Calculated properties

Crystal; Space group; System; Theory; Volume [Å³/atom]
TiSnSe₄; Imma, no. 74; -; MACE-MPA-0 (machine-learned potential); 26.0
HfGeN₂; P4/mmm, no. 123; -; DFT-PBEsol; 11.5
ordered In₀.₆₂₅Ga₀.₃₇₅P₀.₃₇₅Sb₀.₆₂₅; Pm, no. 6; +2.4% biaxial strain in the (100) plane; DFT-r2SCAN; 29.9
TaV₂W₃; Cmmm, no. 65; -1.5% uniaxial strain along [100]; PET-OMat-S (machine-learned potential); 15.5